Calculated properties

- Ca2Ag (space group Pnma, #62), neutral interstitial Ca (Ca_i), 24-site supercell, μ_Ca at the Ca-rich limit: PBEsol E_f 1.51 eV
- Cd5ZnS4Te2 (space group P3m1, #156), neutral S vacancy (V_S) (site 2 of 4), 36-atom cell, μi = μi(pure element): r2SCAN+SOC (remark: doubtful: it includes the strain energy of another functional's geometry) E_f 3.02 eV
- HfTaSSe3 (space group P3m1, #156), neutral Hf vacancy (V_Hf), 24-atom cell, μi = μi(pure element): r2SCAN+D3(BJ) E_f 7.30 eV
- TiIrCoAl (space group P4mm), neutral Co vacancy, 32-atom cell, from the pure elements: r2SCAN (remark: doubtful: the cells may be in different spin or electronic states, so their differences needn't come from the stated change) E_f -0.21 eV
- BaP2O4H4 (space group Ccce), neutral O vacancy, 44-atom cell, from the pure elements: BEEF-vdW (remark: doubtful: it includes the strain energy of another functional's geometry) E_f 4.20 eV
- HfTi2C (space group Cmmm, #65), neutral Ti vacancy (V_Ti), 36-atom cell, μi = μi(pure element): SevenNet-0 (machine-learned potential) E_f 2.86 eV
- NbMo8 (space group I4/mmm, #139), neutral C at an interstitial site (C_i), 27-site supercell, μ_Nb at the Nb-rich limit: PBEsol (remark: doubtful) E_f 1.09 eV
- MnB2GeO6 (space group R-3, #148), neutral Mn vacancy (V_Mn), 40-atom cell, μi = μi(pure element): r2SCAN E_f 5.58 eV
- In5AlAs6 (space group P-1), neutral In-on-Al antisite, 48-atom cell, from the pure elements: r2SCAN E_f 0.10 eV
- Sc8Ge3BiTe4 (space group R-3m, #166), neutral antisite Ge on the Te sublattice (Ge_Te) (site 2 of 2), 32-atom cell, μi = μi(pure element): r2SCAN E_f 1.96 eV
- Ba2ZnSi3 (space group Fmmm), neutral Ba vacancy (next to 8 Si and 4 Zn), 24-atom cell, from the pure elements: HSE06 (remark: doubtful: it includes the strain energy of another functional's geometry) E_f 2.26 eV
- Pt3Ag2 (space group P1, #1), neutral Pt vacancy (V_Pt) (site 2 of 6), 30-site supercell, μ_Pt at the Pt-rich limit: r2SCAN+SOC (remark: doubtful: it includes the strain energy of another functional's geometry) E_f 1.25 eV
- Ra2LuMoO6 (space group Fm-3m, #225), neutral antisite Lu on the Ra sublattice (Lu_Ra), 40-atom cell, μi = μi(pure element): SOGGA E_f 2.12 eV
- RaGaAs (space group P3m1, #156), neutral antisite As on the Ga sublattice (As_Ga), 27-atom cell, μi = μi(pure element): PET-MAD-S 1.6 (machine-learned potential) E_f -0.03 eV
- Sr2AlNbO6 (space group I4/m, #87), neutral Sr vacancy (V_Sr), 40-atom cell, μi = μi(pure element): rMS-RPBEl (remark: doubtful: it includes the strain energy of another functional's geometry) E_f 8.08 eV
- Sc2In3Ga3N8 (space group Cm, #8), neutral antisite In on the Ga sublattice (In_Ga) (site 2 of 3), 32-atom cell, μi = μi(pure element): r2SCAN+D3(BJ)-ATM E_f 0.91 eV
- Ga2Al4AsSb5 (space group C2, #5), neutral Sb vacancy (V_Sb) (site 1 of 5), 36-atom cell, μi = μi(pure element): mBEEF (remark: doubtful: it includes the strain energy of another functional's geometry) E_f 3.74 eV
- Sc10Sb3As3 (space group P-62m, #189), neutral antisite Sc on the As sublattice (Sc_As), 32-atom cell, μi = μi(pure element): PET-OMAD-S (machine-learned potential) E_f 3.75 eV
- FePt2Ga (space group I4/mmm, #139), neutral antisite Pt on the Ga sublattice (Pt_Ga), 32-atom cell, μi = μi(pure element): SOGGA (remark: doubtful: it includes the strain energy of another functional's geometry) E_f 0.55 eV
- Ti2MoAl (space group P4/mmm, #123), neutral Mo vacancy (V_Mo), 32-atom cell, μi = μi(pure element): r2SCAN E_f 2.62 eV
- Cu7Al (space group Fm-3m, #225), neutral Cu vacancy (V_Cu) (next to 2 Al and 10 Cu), 32-site supercell, μ_Cu at the Cu-rich limit: PET-OMat-S (machine-learned potential) E_f 1.06 eV
- RuRhCo (space group I4mm), neutral Rh vacancy, 27-atom cell, from the pure elements: r2SCAN+rVV10 (remark: doubtful: it includes the strain energy of another functional's geometry) E_f 2.44 eV
- Sc2IrPtIn4 (space group Amm2), neutral Sc vacancy (next to 2 Pt), 24-atom cell, from the pure elements: PBEsol E_f 2.52 eV
- Mg2La3Al7 (space group R-3m, #166), neutral Mg vacancy (V_Mg), 48-atom cell, μi = μi(pure element): r2SCAN E_f 0.71 eV
- Y2ScGa9 (space group P4/mmm, #123), neutral Ga vacancy (V_Ga) (site 3 of 4), 48-atom cell, μi = μi(pure element): PBEsol E_f 1.00 eV
- Al2S3 (space group C2/m, #12), neutral S vacancy (V_S) (site 2 of 3), 60-site supercell, μ_Al at the Al-rich limit: vdW-DF2 (remark: doubtful: it includes the strain energy of another functional's geometry) E_f 1.21 eV
- Pd6AgSb (space group P4/mmm), neutral Ag vacancy, 32-atom cell, from the pure elements: PBEsol E_f 1.63 eV
- TiNiAl2 (space group P4/mmm, #123), neutral Al vacancy (V_Al), 32-atom cell, μi = μi(pure element): r2SCAN E_f 3.14 eV
- MgY2In9 (space group P4/mmm, #123), neutral antisite Y on the In sublattice (Y_In) (site 1 of 4), 24-atom cell, μi = μi(pure element): r2SCAN+SOC (remark: doubtful: it includes the strain energy of another functional's geometry) E_f -0.89 eV
- Nb2CP (space group P63/mmc, #194), neutral Nb vacancy (V_Nb), 32-atom cell, μi = μi(pure element): rev-vdW-DF2 (remark: doubtful: it includes the strain energy of another functional's geometry) E_f 3.78 eV
- Y3GeTe2 (space group P-3m1, #164), neutral B at an interstitial site (B_i), 24-atom cell, μi = μi(pure element): vdW-DF3-opt2 (remark: doubtful: it includes the strain energy of another functional's geometry) E_f 2.59 eV
- Ti2NbZn (space group P4/mmm), neutral Zn-on-Ti antisite, 32-atom cell, from the pure elements: HSE06 (remark: doubtful: it includes the strain energy of another functional's geometry) E_f 0.11 eV